With r2SCAN+rVV10, we obtain for a polar Pca2_1 Hf0.5Zr0.5O2(111) slab between the (0001) faces of two ruthenium electrodes shorted together (6 cation planes thick, ordered alloy, hcp Ru strained to fit the film, abrupt single-domain model, polarization counted from cubic fluorite, with 1/2 O removed and 1/2 N added for each outermost cation at its top interface, polarized toward the top interface, at the interface that the polarization points toward) (remark: not checked against measurements) a greatest height of the film's O beyond its outermost cations of 0.47 Å.
Calculations on a polar Pca2_1 Hf0.5Zr0.5O2(001) slab between the (110) faces of two molybdenum electrodes shorted together (8 cation planes thick, ordered alloy, bcc Mo strained to fit the film, abrupt single-domain model, polarization counted from cubic fluorite, with 1/2 H added for each outermost cation at its top interface, polarized toward the top interface, at the interface that the polarization points toward) with r2SCAN+rVV10 (remark: not checked against measurements) yield a greatest height of the film's O beyond its outermost cations of 0.87 Å.